In4GaSb3As2 (space group R3m, no. 160) by DFT-r2SCAN => lowest optical phonon at the zone centre (negative if imaginary) 27.80 cm⁻¹
Cu7Si (space group Fm-3m), +1% uniaxial strain along [110], other dimensions held by DFT-r2SCAN => lowest optical phonon at the zone centre (negative if imaginary) 82.72 cm⁻¹
V2Sn (space group I4/mmm, no. 139), under biaxial strain of -1% in the (100) plane by DFT-PBEsol => lowest optical phonon at the zone centre (negative if imaginary) 183.7 cm⁻¹
Sc4As3S (space group Cmmm, no. 65) by MACE-MPA-0 (machine-learned potential) => lowest optical phonon at the zone centre (negative if imaginary) 97.20 cm⁻¹
CSi7 (space group Cm, no. 8) by DFT-r2SCAN => lowest optical phonon at the zone centre (negative if imaginary) 126.2 cm⁻¹
Zn3Ag (space group Cmmm), on the lattice of Cd3Ag by PET-OMat-S (machine-learned potential) => lowest optical phonon at the zone centre (negative if imaginary) -25.69 cm⁻¹
WMo3S8 (space group P-6m2, no. 187) by r2SCAN+D3(BJ) => lowest optical phonon at the zone centre (negative if imaginary) 19.97 cm⁻¹
Cs2Al2P2S (space group C2/m, no. 12) by PET-OMat-S (machine-learned potential) => lowest optical phonon at the zone centre (negative if imaginary) 43.55 cm⁻¹, mean lattice thermal conductivity at 300 K 1.812 W/(m K), mean lattice thermal conductivity at 300 K with a single isotope of each element 1.814 W/(m K)
CaSbNO2 (space group Ima2), on the lattice of SrSbNO2 by MACE-MPA-0+D3(BJ) (machine-learned potential) => lowest optical phonon at the zone centre (negative if imaginary) -150.5 cm⁻¹
Cu2HgSiSeTe3 (space group Cm, no. 8), -3.6% uniaxial strain parallel to [100] by DFT-PBEsol => lowest optical phonon at the zone centre (negative if imaginary) 35.11 cm⁻¹
InGaAl4N3P3 (space group Cm), +3% uniaxial strain along [100] by DFT-r2SCAN => lowest optical phonon at the zone centre (negative if imaginary) 96.31 cm⁻¹
ScNaF4 (space group P4/mmm, no. 123) by SevenNet-0 (machine-learned potential) => lowest optical phonon at the zone centre (negative if imaginary) 113.4 cm⁻¹